We ran harmonic transition-state theory on r2SCAN+rVV10//rev-vdW-DF2 on the reaction HCOOH* + O* → HCOO* + OH* on Mo(321) (remark: the same calculation in rev-vdW-DF2 missed its lab check on barriers) and found that its log10 of the forward rate constant in s⁻¹ at 200 °C, per site at unit coverages is 10.7, its log10 of the forward rate constant in s⁻¹ at 300 °C, per site at unit coverages is 10.9, its log10 of the forward rate constant in s⁻¹ at 400 °C, per site at unit coverages is 11.1 and its lg(k<sub>rev</sub>/s⁻¹) at 300 °C, site-normalised, unit coverages is 4.9.
When the reaction Ru(C2H5)Cp(CO)2* → Ru(cyclo[CCHCHCHCH])(C2H5)(CO)2* + H* on Ru(0001) precovered with 1.9 (Cp) per nm² (1.59 nm² cell) is calculated with harmonic transition-state theory on RPBE//rev-vdW-DF2 (remark: may be too fast, as any rise to the separated fragments isn't counted; the reactant is unbound in this method, so this means little), the base-10 logarithm of the forward reaction rate constant in s⁻¹ at 200 °C is 7.8, the base-10 logarithm of the forward reaction rate constant in s⁻¹ at 300 °C is 8.6 and the base-10 logarithm of the forward reaction rate constant in s⁻¹ at 400 °C is 9.2.
When CH<sub>3</sub>CCH<sub>2</sub>* → CH<sub>3</sub>CCH* + H* on the Al-terminated θ-CuAl<sub>2</sub>(001) surface is calculated with harmonic transition-state theory on rev-vdW-DF2 (remark: this method missed its lab check on barriers), the base-10 logarithm of the forward reaction rate constant in s⁻¹ at 200 °C is 2.8, the base-10 logarithm of the forward reaction rate constant in s⁻¹ at 300 °C is 4.6, the base-10 logarithm of the forward reaction rate constant in s⁻¹ at 400 °C is 6.0 and the lg(k<sub>rev</sub>/s⁻¹) at 300 °C, site-normalised, unit coverages is 7.7.
When the decomposition of surface-bound CH<sub>2</sub>NH to surface-bound CH<sub>2</sub> and NH on silicon-terminated tetragonal MoSi<sub>2</sub>(112) is calculated with harmonic transition-state theory on r2SCAN+rVV10//rev-vdW-DF2 (remark: the same calculation in rev-vdW-DF2 missed its lab check on barriers; the surface itself rearranges), the base-10 logarithm of the forward reaction rate constant in s⁻¹ at 200 °C is -1.9, the base-10 logarithm of the forward reaction rate constant in s⁻¹ at 300 °C is 0.8, the base-10 logarithm of the forward reaction rate constant in s⁻¹ at 400 °C is 2.7, the lg(k<sub>rev</sub>/s⁻¹) at 300 °C, site-normalised, unit coverages is -5.6 and the log10 of the reactive sticking coefficient at 300 °C is -0.3.
When the bond scission of adsorbed CH<sub>2</sub>CH that gives CH<sub>2</sub>C* and H* on tungsten (110) is calculated with harmonic transition-state theory on rev-vdW-DF2 (remark: this method missed its lab check on barriers), the base-10 logarithm of the forward reaction rate constant in s⁻¹ at 200 °C is 6.7, the base-10 logarithm of the forward reaction rate constant in s⁻¹ at 300 °C is 7.9, the base-10 logarithm of the forward reaction rate constant in s⁻¹ at 400 °C is 8.8 and the lg(k<sub>rev</sub>/s⁻¹) at 300 °C, site-normalised, unit coverages is 5.3.
We ran harmonic transition-state theory on rev-vdW-DF2 on the surface step C<sub>2</sub>H<sub>5</sub>* + O* → CH<sub>3</sub>CH* + OH* on the (211) face of rhodium (remark: this method missed its lab check on barriers) and found that its log10 of the forward rate constant in s⁻¹ at 200 °C, per site at unit coverages is 1.5, its log10 of the forward rate constant in s⁻¹ at 300 °C, per site at unit coverages is 3.4, its log10 of the forward rate constant in s⁻¹ at 400 °C, per site at unit coverages is 4.7 and its lg(k<sub>rev</sub>/s⁻¹) at 300 °C, site-normalised, unit coverages is 0.6.
We ran harmonic transition-state theory on r2SCAN+rVV10//rev-vdW-DF2 on the reaction NH* + O* → OH* + N* on Al-terminated γ-TiAl(110) (remark: the same calculation in rev-vdW-DF2 missed its lab check on barriers; the slab's lower magnetic state isn't used) and found that its log10 of the forward rate constant in s⁻¹ at 200 °C, per site at unit coverages is 0.1, its log10 of the forward rate constant in s⁻¹ at 300 °C, per site at unit coverages is 2.4, its log10 of the forward rate constant in s⁻¹ at 400 °C, per site at unit coverages is 4.0 and its lg(k<sub>rev</sub>/s⁻¹) at 300 °C, site-normalised, unit coverages is 7.4.
When the dissociation of adsorbed H<sub>2</sub> into 2 H adatoms on Ir(111) with CH preadsorbed at 7.8 nm⁻² (1.03 nm² of surface per periodic cell) is calculated with harmonic transition-state theory on RPBE//rev-vdW-DF2 (remark: a stray imaginary mode, so a lower structure may lie near; the saddle is mainly another motion than the bond's breaking), the base-10 logarithm of the forward reaction rate constant in s⁻¹ at 200 °C is 6.4, the base-10 logarithm of the forward reaction rate constant in s⁻¹ at 300 °C is 7.3, the base-10 logarithm of the forward reaction rate constant in s⁻¹ at 400 °C is 8.0, the lg(k<sub>rev</sub>/s⁻¹) at 300 °C, site-normalised, unit coverages is 7.6 and the log₁₀ of the reaction probability per gas-surface collision at 300 °C, without blocking by the layer is -4.6.
When the surface reaction NiCl* + H* = Ni* + HCl* on the Ni/Si-terminated (111) facet of NiSi is calculated with harmonic transition-state theory on rev-vdW-DF2 (remark: this method missed its lab check on barriers), the log10 of the forward rate constant in s⁻¹ at 200 °C, per site at unit coverages is -8.6, the log10 of the forward rate constant in s⁻¹ at 300 °C, per site at unit coverages is -4.7, the log10 of the forward rate constant in s⁻¹ at 400 °C, per site at unit coverages is -2.0 and the lg(k<sub>rev</sub>/s⁻¹) at 300 °C, site-normalised, unit coverages is 9.0.
When the surface reaction Co(CH<sub>2</sub>CHCH<sub>2</sub>)* + H* = Co* + CH<sub>3</sub>CHCH<sub>2</sub>* on the Co/Si-terminated (100) facet of CoSi is calculated with harmonic transition-state theory on optB88-vdW//rev-vdW-DF2 (remark: the same calculation in rev-vdW-DF2 missed its lab check on barriers; the saddle is only one stage's, and another may be higher; DFT didn't follow the whole path; the saddle is mainly another motion than the bond's breaking), the log10 of the forward rate constant in s⁻¹ at 200 °C, per site at unit coverages is 2.5, the log10 of the forward rate constant in s⁻¹ at 300 °C, per site at unit coverages is 4.3, the log10 of the forward rate constant in s⁻¹ at 400 °C, per site at unit coverages is 5.6 and the lg(k<sub>rev</sub>/s⁻¹) at 300 °C, site-normalised, unit coverages is 8.6.
We ran harmonic transition-state theory on RPBE//rev-vdW-DF2 on splitting of chemisorbed SiHI<sub>2</sub> into adsorbed SiHI and an iodine adatom on Si-terminated TaSi<sub>2</sub>(10-12) (remark: no saddle, as the path falls straight to the products) and found that its base-10 logarithm of the forward reaction rate constant in s⁻¹ at 200 °C is 11.7, its base-10 logarithm of the forward reaction rate constant in s⁻¹ at 300 °C is 11.7 and its base-10 logarithm of the forward reaction rate constant in s⁻¹ at 400 °C is 11.7.